| Crystal | Case | Functional | Remark | Distance from the added H to the nearest Sc after relaxation [angstrom] | Distance from the added H to the nearest N after relaxation [angstrom] | Distance from the added H to the nearest Al after relaxation [angstrom] |
|---|---|---|---|---|---|---|
| wurtzite-phase Al$_{0.67}$Sc$_{0.33}$N (0001) layer between two grounded Ti-terminated TiN (111) contacts | 8 cation planes thick, ordered alloy with zigzag chains of the rarer cation, rock-salt TiN strained to fit the film, abrupt single-domain model, polarized from bottom to top, with one added H atom in the layer of cation plane 7 from the bottom, one per 55 Å², neutral cell | r2SCAN+rVV10 | not checked against measurements; the electrode is strained by up to 5.6% | 2.21 | 1.03 | 2.09 |